compound & space group & method & magnetic moment [Bohr magnetons per atom] \\
\hline
AuRhBa₄Cl₂ & #10 & r²SCAN+rVV10 & 0.03 \\
V₂HfO₆ & #12 & r²SCAN+U & 0.00 \\
Na₃FeAsO₇B & #11 & r²SCAN+U & 0.00 \\
Ni₂CrTi₃P₆O₂₄ & #146 & r²SCAN+U & 0.06 \\
Pt₆PdFe₂ & #12 & DFT (r2SCAN) & 0.99 \\
marcasite-type CoSe₂ & - & DFT (r2SCAN) & 0.33 \\
PuPb₂CsO₆ & #146 & r²SCAN+U & 0.00 \\
CaYO2(O2) & Cm & DFT (r2SCAN) & 0.00 \\
Ga₂Fe₃Y & #191 & DFT (r2SCAN) & 0.95 \\
Ag3RhCl2F6 & C2/m & DFT (r2SCAN) & 0.14 \\
Co₅TiY₄ & #123 & DFT (r2SCAN) & 0.25 \\
Na₂CrCO₇S & #11 & r²SCAN+U & 0.00 \\
ZnCo₂Ge₂ & #59 & DFT (r2SCAN) & 0.00 \\
Sr11Ca3 & Immm & DFT (r2SCAN) & 0.00 \\
PaBaLiTe₃ & #11 & r²SCAN+rVV10 & 0.32 \\
FeBr3 & R-3 & r²SCAN+U+rVV10 & 0.00 \\
C₁₀H₁₀CuN₆O₆ & #2 & r²SCAN+rVV10 & 0.03 \\
FeNb₂Si₂ & #71 & DFT (r2SCAN) & 0.37 \\
LaV(PO4)2 & C2 & r²SCAN+U & 0.00 \\
Mn₄Sr₃Ge₄ & #217 & DFT (r2SCAN) & 0.00 \\
ZnCo₂C & #160 & DFT (r2SCAN) & 0.00 \\
FeZr₃B₇ & #63 & DFT (r2SCAN) & 0.00 \\
Sc₅P₃ & #193 & DFT (r2SCAN) & 0.00 \\
Cu₇La₂Ba₄O₁₅ & #65 & DFT (r2SCAN) & 0.00 \\
In₄Ti₂Sc & #139 & DFT (r2SCAN) & 0.00 \\
C₁₀H₁₆MnO₉S & #4 & r²SCAN+rVV10 & 0.00 \\
EuFrI₃ & #63 & r²SCAN+rVV10 & 1.40 \\
IrCuCaO₅ & #1 & DFT (r2SCAN) & 0.12 \\
Ca12AgZn6 & Im-3 & DFT (r2SCAN) & 0.00 \\
ordered Hf₀.₂Ti₀.₈Zn & #123 & DFT (r2SCAN) & 0.00 \\
AlFe₅Zr₂B₂ & #55 & DFT (r2SCAN) & 0.00 \\
GaLaCa & #63 & DFT (r2SCAN) & 0.04 \\